Formula & Case & Functional & I-Si distance in the transition state (breaking bond) [Å] & Magnitude of the transition state's imaginary frequency (rigid slab) [cm-1] & Net Bader charge on the adsorbate in the transition state [e] & Zero-point correction to the forward barrier [eV] \\
\hline
SiH$_{2}$I$_{2}$* → SiH$_{2}$I* + I* on Si-terminated C54-TiSi$_{2}$(111) (8.8 preadsorbed Si/nm²) & surface cell area 1.36 nm² & rev-vdW-DF2 & 2.60 & 38 & -0.21 & -0.02 \\